DFT results

When InMg<sub>3</sub>Sr<sub>2</sub> (space group R-3m, #166) is calculated with r2SCAN, the lightness (L*) is 86, the a* (CIELAB colour) is 0.00, the CIELAB yellow-blue coordinate b* is 14 and the C* is 14.
When Ti3Nb3Au2 (space group R32) is calculated with r2SCAN, the lightness (L*) is 85, the a* (CIELAB colour) is 2, the CIELAB yellow-blue coordinate b* is 2 and the C* is 3.
We ran r2SCAN on Zn<sub>8</sub>Ni<sub>4</sub>Sc (space group I4/mmm, #139) and found that its lightness (L*) is 79, its a* (CIELAB colour) is -1, its CIELAB yellow-blue coordinate b* is -1 and its C* is 1.
When Rh<sub>2</sub>Sm<sub>3</sub> (space group R-3, #148) is calculated with r2SCAN, the lightness (L*) is 80, the a* (CIELAB colour) is -1, the CIELAB yellow-blue coordinate b* is 0.00 and the C* is 1.
We ran r2SCAN+rVV10 on La<sub>3</sub>PTe<sub>2</sub> (space group C2/c, #15) and found that its lightness (L*) is 53, its a* (CIELAB colour) is -7, its CIELAB yellow-blue coordinate b* is -8 and its C* is 11.
We ran r2SCAN on Hf<sub>5</sub>ScN<sub>5</sub> (space group C2/m, #12) and found that its lightness (L*) is 79, its a* (CIELAB colour) is 1, its CIELAB yellow-blue coordinate b* is 7 and its C* is 7.
We ran r2SCAN on ZnCoZrSc (space group F-43m, #216) and found that its lightness (L*) is 74, its a* (CIELAB colour) is 3, its CIELAB yellow-blue coordinate b* is 7 and its C* is 7.
We ran r2SCAN on AlPtSr (space group P4/nmm, #129) and found that its lightness (L*) is 84, its a* (CIELAB colour) is -2, its CIELAB yellow-blue coordinate b* is 7 and its C* is 7.